We ran r2SCAN+rVV10 on bis(cyclopentadienyl)dihydridomolybdenum adsorbed on a full inhibitor layer of (dimethylamino)trimethylsilane (bound by SiMe3(NMe2) + H* → SiC3H9* + C2H7N; 2.7 per nm²), less one molecule per cell, on a-Al2O3 with an OH site density of 7.2 sites/nm² (1.11 nm² cell) (remark: one patch of a glass that a learned potential made; the slab has a lower form) and found that its closest approach of the molecule's H to any surface O atom is 2.04 Å, its Δz of the precursor's Mo from the undisturbed layer's top heavy atom, positive above it is 0.1 Å and its net Bader charge on the adsorbed molecule is 0.03 e.
When Rh4Pb5 (Fmmm) (r2SCAN structure, axes a < b < c) is calculated with HSE06 + Boltzmann transport with a constant mean free path (remark: not checked against measurements), the orbital MR (B ⊥ I, Bλ = 100 T nm, three-axis average) is 4.8 %, the orbital MR (B ⊥ I, Bλ = 1000 T nm, three-axis average) is 88 %, the relative resistivity change from orbital motion in a longitudinal magnetic field, averaged over three axes at Bℓ = 100 T nm is 2.6 % and the relative resistivity change from orbital motion in a longitudinal magnetic field, averaged over three axes at Bℓ = 1000 T nm is 31 %.
We ran CCSD(T)//ωB97X-D3(BJ) on the gas-phase dissociative ionization e⁻ + GeEtCl → GeEt + Cl⁺ + 2 e⁻ (remark: not checked against measurements) and found that its 0 K thermochemical limit for the reaction is 17.03 eV.
When the recoil ejection of CH from the surface of diamond(111), with one H on each top C atom (kick along the outward normal to the group CH as a whole, which has 3 C-C bonds to the surface and whose C lies 1.10 Å below the highest atom, 0.88 nm² cell at 0 K, one trajectory after a recoil of 15.74 eV) is calculated with r2SCAN molecular dynamics, the restoring force on CH at 3.66 fs is 11.84 eV/Å, the restoring force on CH at 8.2 fs is 11.65 eV/Å, the restoring force on CH at 15.63 fs is 4.87 eV/Å, the restoring force on CH at 26.13 fs is -0.18 eV/Å, the restoring force on CH at 38.13 fs is -0.22 eV/Å and the restoring force on CH at 50.13 fs is 0.15 eV/Å.
When a free-standing (101) slab of tetragonal (P42/nmc) Hf0.5Zr0.5O2 with 6 cation layers (indexed on a 3.6 × 3.6 × 5.2 Å cell, Hf and Zr in alternate planes, 1×2 cell, bare) is calculated with r2SCAN+rVV10 (remark: not checked against measurements), the tensile (+) or compressive (−) surface stress along the cell's 7.16 Å axis is 3.29 N/m, the tension-positive surface stress at right angles to the cell's 7.16 Å side is 4.63 N/m and the absolute off-diagonal component of the surface stress tensor, with one axis along the 7.16 Å cell edge is 0.01 N/m.
When the reaction Ru(chd)(CO)3 → Ru(chd)(CO)2* + CO* (Ru(chd)(CO)3 = tricarbonyl(1,3-cyclohexadiene)ruthenium) at a full inhibitor layer of (dimethylamino)trimethylsilane (bound by SiMe3(NMe2) → SiC5H14N* + ½ H2; 1.9 per nm²) on Ru (0001), bare (1.57 nm² cell) is calculated with r2SCAN+rVV10 (remark: the inhibitors move aside, over an unknown barrier), the shorter reacting Ru-C distance at the transition state is 1.88 Å and the longer of the two Ru-C distances involved in the reaction at the transition state is 2.87 Å.
We ran r2SCAN on HSE06 geometries on a defect pair of the O interstitial and a single vacancy in germanium (Ge) (at the measured lattice, charge -1, spin 1/2, about Cs symmetry, nucleus: Ge with 3 Ge at 2.46 to 2.55 Å, 3.19 Å from the atom with the most spin) (remark: probably depends on the cell's size; sensitive to the k-mesh; the isotropic part lacks core polarization) and found that its isotropic hyperfine coupling A_iso of the ⁷³Ge nucleus is -233 MHz and its ⁷³Ge anisotropic hf coupling A_aniso (A∥ = A_iso + 2A_aniso) is -6.23 MHz.
When the gas-phase ion-pair formation e⁻ + Se(NH2)2 → Se(NH2)⁺ + NH2⁻ + e⁻ is calculated with CCSD(T)//ωB97X-D3(BJ) (remark: not checked against measurements), the 0 K thermochemical limit for the reaction is 10.08 eV.
When the reaction OH* + aniline → NHPh* + H2O (surface group's replacement) on α-cristobalite SiO2(101) with 4.9 single silanols per nm² (1.63 nm² cell) is calculated with transition-state theory on ωB97M-V//r2SCAN+rVV10 (remark: not checked against measurements), the log₁₀ of the rate of crossing the barrier from the gas, per free site, in s⁻¹, at p = 1 Torr and T = 100 °C is -14.3, the log₁₀ of the rate of crossing the barrier from the gas, per free site, in s⁻¹, at p = 1 Torr and T = 200 °C is -11.4, the log₁₀ of the rate of crossing the barrier from the gas, per free site, in s⁻¹, at p = 1 Torr and T = 300 °C is -9.5, the log₁₀ of the rate of crossing the barrier from the gas, per free site, in s⁻¹, at p = 1 Torr and T = 400 °C is -8.1, the log10 of the rate constant in s⁻¹ from the adsorbed state at 100 °C is -11.5 and the log10 of the rate constant in s⁻¹ from the adsorbed state at 200 °C is -6.5.
When the gas-phase dissociative ionization e⁻ + BMe(NH2) → BMe + NH2⁺ + 2 e⁻ is calculated with ωB97M-V//ωB97X-D3(BJ) (remark: not checked against measurements), the 0 K thermochemical limit for the reaction is 15.60 eV.
We ran RPBE ΔSCF on r2SCAN+rVV10 geometries on a Cl atom (bonded to Zr, and to Ti of the surface; one of 4 alike) of intact adsorbed ZrCl4 on clean (100)-oriented TiN surface (coverage 0.86 per nm²) (remark: not checked against measurements) and found that its ΔBE(Cl 2p3/2) vs. Cl bonded to Zr in ZrCl4(g) (adsorbate-free surface work function Φ added) is -3.88 eV.
We ran HSE06 on Re-doped Janus 2H-WSSe monolayer, Re on the W sublattice, free-standing (remark: such sites, shapes and spins missed their lab check) and found that its net magnetic moment from spin at q = +1 is 0.0 μB, its nearest-neighbour Re–S distance in charge state +1 is 2.39 Å, its Bader (QTAIM) charge of the Re atom, q = +1 is 0.82 e, its net magnetic moment from spin at q = 0 is 1 μB, its nearest-neighbour Re–S distance in charge state 0 is 2.35 Å and its Bader (QTAIM) charge of the Re atom, q = 0 is 0.85 e.